1. a free-standing (-111) film of 6 cation layers cut from monoclinic (P21/c) ZrO2, bare, doped with 2 Lu for Zr and 1 O vacancy per 44 Å² cell, dopants in the middle layers: PBEsol on r2SCAN+rVV10 geometries (remark: not checked against measurements) solution energy of Lu taking up bixbyite Lu₂O₃ and giving off monoclinic ZrO₂ 0.653 eV per Lu, size of the change in the vacuum-level discontinuity caused by doping 0.02 eV
2. free-standing Hf₀.₅Zr₀.₅O₂ slab (parent phase: polar orthorhombic Pca21, orientation: (100), cation layers: 6), polar axis c, Hf and Zr in alternate planes, 1×2 cell, bare, doped with 2 Lu for Hf and 1 O vacancy per 51 Å² cell, dopants in the outermost cation layer at the face with the lower vacuum level before doping: r2SCAN+rVV10 (remark: not checked against measurements; the doped film is only metastable) solution energy of Lu taking up bixbyite Lu₂O₃ and giving off monoclinic HfO₂ 0.201 eV per Lu, doping-induced shift in the vacuum-level offset (high-E_vac side minus low-E_vac side, as assigned before doping) 0.68 eV